a-InGaZnO4, O atom (neighbours Ga at 1.81 Å (which has 4 O), Zn at 1.96 Å (4 O), Zn at 1.96 Å (4 O); 2.81 Å from the defect) at an O vacancy (charge 0; the missing O was bonded to 1 In, 1 Ga and 2 Zn; nearest metals In at 1.7 Å, Ga at 1.7 Å, Zn at 2.4 Å, Zn at 2.8 Å and In at 3.6 Å), broadening of 1 eV, energy axis shifted so the ZnO peak matches experiment
functional: r2SCAN with half a core hole
remark: such values missed their lab check; a learned potential made the glass
onset of the O K-edge absorption (where the cross-section reaches 0.25 Mb): 531.74 eV
centroid of the O K-edge absorption (over 528 to 548 eV): 539.13 eV
peak energy of the O K-edge absorption (1st of 3 peaks): 536.0 eV
peak energy of the O K-edge absorption (2nd of 3 peaks): 540.5 eV
peak energy of the O K-edge absorption (3rd of 3 peaks): 544.6 eV